r²SCAN+rVV10 gives HfGeF8 (space group No. 15) a magnetic moment per atom of 0.00 μ_B/atom.
DFT (r2SCAN) gives KCaSb (space group F-43m) an average volume per atom of 39.1 Å^3/atom.
r²SCAN+rVV10 predicts that CsMgPdF5 (space group No. 63) has a largest site-resolved magnetic moment of 1.37 μ_B, a saturation magnetization of 0.00 T and a ferromagnetic stabilization energy relative to the lowest competing magnetic order of -87 meV per magnetic atom.
DFT (r2SCAN) predicts that PmPd2Bi (space group Fm-3m) (remark: 4f moments left out) has a magnetic moment per atom of 0.00 μ_B/atom.
Measurements on TiNi (phase not stated) find a band gap of 0 eV (metallic, no gap). DFT (r2SCAN) predicts that B19 TiNi (space group Pmma) (no spin) has a calculated band gap of 0.00 eV.
PBEsol+DMFT at 600 K, paramagnetic predicts that BeMnSiO4 (space group No. 7) (double counting: following, kelvin: 600) has an Eg (DMFT, paramagnetic) of 5.5 eV, a largest PM-state long-lived site magnetic moment along one axis calculated with DMFT of 4.9 μ_B and a max. local √⟨m_z²⟩ (DMFT) of 4.88 μ_B.
DFT (PBE) gives Pb2HfO4 (space group No. 14) a calculated band gap of 2.89 eV.
DFT (r2SCAN) predicts that ScNiIrSi3 (space group No. 139) has a compression modulus of 169 GPa.
DFT (r2SCAN) gives HfTaReNi (space group No. 216) a magnetic moment per atom of 0.00 μ_B/atom.
DFT (r2SCAN) predicts that Ba2Rh3CuP4 (space group No. 21) has an average volume per atom of 19.8 Å^3/atom.
r²SCAN+rVV10 gives Eu3Be3AsP2 (space group P-62m) a largest site-resolved magnetic moment of 6.89 μ_B, a saturation magnetization of 1.62 T, an abs(P(EF)) of 14 % and a ferromagnetic stabilization energy relative to the lowest competing magnetic order of 21 meV per magnetic atom.
r²SCAN+D4 gives SbAs2S3I3 (space group No. 4) an average volume per atom of 31.7 Å^3/atom.
r²SCAN+rVV10 predicts that AlV3O6 (space group No. 146) has a calculated smallest direct band-gap energy Eg,dir of 0.32 eV.
DFT (r2SCAN) gives GdRuBeB3 (space group Cmmm) a shear modulus of elasticity of 152.9 GPa and an E-modulus of 361 GPa.
r²SCAN+rVV10 predicts that YBi2 (space group No. 12) has an enthalpy of formation of -0.66 eV per atom.
DFT (PBEsol) gives IrReO4 (space group No. 65) an enthalpy of formation of -1.15 eV per atom.
DFT (r2SCAN) gives Ba3MgO4 (space group Cmc21) a D_calc of 5.25 g/cc, an energy relative to the most stable decomposition products of 124 meV per atom and a cohesive energy of the solid of 5.09 eV per atom.
DFT (r2SCAN) predicts that NaPtAs (space group No. 62) has a D_calc of 8.84 g/cc, a cohesive energy of the solid of 3.75 eV per atom and a total density of states (TDOS) at EF of 0.38 per eV per atom.
DFT (PBE) gives Hf(CN2)2 (space group No. 224) an enthalpy of formation of -0.41 eV per atom.
DFT (r2SCAN) predicts that Rh3Te8 (space group No. 148) (element: Rh) has an average Rh 3d5/2 screening shift of 0.33 eV.
DFT (r2SCAN) predicts that LiReO4 (space group No. 216) has a compression modulus of 23 GPa.
r²SCAN+rVV10 predicts that Ta2RhIrSn2 (space group No. 115) has an enthalpy of formation of -0.57 eV per atom.
r²SCAN+rVV10 predicts that TlCuFe2O4 (space group R-3) has a largest site-resolved magnetic moment of 3.51 μ_B, a saturation magnetization of 0.00 T and a ferromagnetic stabilization energy relative to the lowest competing magnetic order of -434 meV per magnetic atom.
DFT (r2SCAN) gives PbMg(CO3)2 (space group No. 148) a D_calc of 5.02 g/cc, an energy relative to the most stable decomposition products of -2 meV per atom and a cohesive energy of the solid of 5.53 eV per atom.
DFT (PBE) predicts that HfWC2 (space group No. 194) has an enthalpy of formation of -0.52 eV per atom.
DFT (r2SCAN) gives BaTi3Bi5 (space group No. 191) an average volume per atom of 29.1 Å^3/atom.
DFT (r2SCAN) gives K3SiF7 (space group No. 127) an average volume per atom of 14.6 Å^3/atom.
DFT (r2SCAN) gives RbPt4P (space group No. 12) (no spin) a D_calc of 11.69 g/cc, a cohesive energy of the solid of 4.81 eV per atom and a total density of states (TDOS) at EF of 0.412 per eV per atom.
hybrid DFT (HSE06) gives NaVN2 (space group P4/nmm) a calculated smallest direct band-gap energy Eg,dir of 0.82 eV.
r²SCAN+D4 gives SiCl4 (space group No. 14) a magnetic moment per atom of 0.00 μ_B/atom.
DFT (r2SCAN) predicts that Cs2AgCoCl6 (space group No. 225) has a magnetic moment per atom of 0.00 μ_B/atom.
r²SCAN+U predicts that CuCo3O6 (space group No. 155) has a calculated smallest direct band-gap energy Eg,dir of 1.05 eV.